1. C₂As₂F₁₂N₂Te₄ (P2₁/c, #14), external pressure of 1 GPa: DFT (LDA) calculated Eg 1.48 eV
2. HfZrPdS6 (P1), +1% biaxial strain in the (010) plane: DFT (r2SCAN) directional harmonic mean hole mass ⟨1/mh*⟩⁻¹ 0.929 m0
3. MoNbSeTe₃ (P3m1, #156), at the lattice parameters of MoVSeTe₃: hybrid DFT (HSE06) magnetization M 0.15 μB per atom
4. TeAs₂ (P-3m1, #164), uniaxial [1-100] strain of -0.75%: SCAN+rVV10 E(ε) − E(0) 0.409 meV/atom, uniaxial stress (+ tensile, − compressive) -0.678 GPa
5. Pd₉CuSn₂ (P4/mmm, #123), uniaxial [110] strain of -2%: DFT-PBEsol average volume per atom 15.0 A^3/atom
6. PdSi₃P₄ (I-42m, #121): SevenNet-l3i5 (machine-learned potential) elastic stiffness constant C44 22.54 GPa, Poisson's ratio (Hill) 0.411, longitudinal wave velocity of the polycrystalline aggregate 5.547 km/s, aggregate shear-wave velocity VS 2.160 km/s, Debye temperature from elastic constants 274.6 K
7. CdZn₆Se₇ (R3m, #160): DFT-PBEsol directional harmonic mean hole mass ⟨1/mh*⟩⁻¹ 0.336 m0
8. In₄NP₂As (Pmm2, #25): PET-MAD-S 1.6 (machine-learned potential) K0 73 GPa
9. vanadium(IV) telluride (VTe₂) (P6₃mc, #186), external pressure of 2 GPa: r2SCAN+rVV10 density of states within about 0.2 eV of the Fermi energy 0.692 states/eV per atom, spin polarisation in the vicinity of the Fermi level 75.32 %
10. Rb₂CoF₄ (I4/mmm, #139): DFT-PBEsol magnetization M 0.43 μB per atom
11. Rb₂AgAuH₆ (I4/mmm, #139): WC calculated Eg 1.63 eV
12. C8H6O4S2W (P-1): HSE06+D3 calculated direct band gap 2.652 eV, directional harmonic mean hole mass ⟨1/mh*⟩⁻¹ 3.647 m0